Within TASK, N on C's site near the interface of nitrided SiO2 on the polar faces of 4H-SiC (3.8 Å into the 4H-SiC from interface 1, the Si face, (0001), of 4H-SiC against nitrided SiO2) (remark: one site in one model; shallow levels aren't counted) is found to have a favoured charge state with the Fermi energy at the 4H-SiC VBM of 1 e and an equilibrium defect charge with EF aligned to the bottom of the conduction band of 4H-SiC of -1 e.